First-principles data

r²SCAN on HSE06 geometries run on monoclinic hafnium oxide (space group P2_1/c), V_O–In_Hf pair, charge 0, spin 1/2, on the O site with 3 Hf at a mean 2.08 Å, about C1 symmetry, nucleus: O with 4 Hf at 2.13 to 2.32 Å, 4.11 Å from the atom with the most spin (remark: this charge is never the stable one) finished: quadrupole coupling eQVzz/h of ¹⁷O = -0.99 MHz, net spin on the atom (in its Voronoi cell) = 0.057 electrons
r²SCAN on HSE06 geometries run on quartz (silica) (space group P3_221), H_i–Al_Si pair, charge -1, spin 1/2, about C1 symmetry, nucleus: O with 2 Si at 1.60 to 1.61 Å, 2.34 Å from the atom with the most spin (remark: this charge is never the stable one) finished: quadrupole coupling eQVzz/h of ¹⁷O = -5.35 MHz, net spin on the atom (in its Voronoi cell) = 0.026 electrons
r²SCAN on HSE06 geometries run on α-alumina, In_Al, charge -1, spin 1/2, about C3 symmetry, nucleus: O with 3 Al at 1.80 to 1.90 Å and 1 In at 2.10 Å, 2.1 Å from the atom with the most spin, mean of 3 alike (remark: this charge is never the stable one; the sign means little, as η is near 1) finished: quadrupole coupling eQVzz/h of ¹⁷O = 2.00 MHz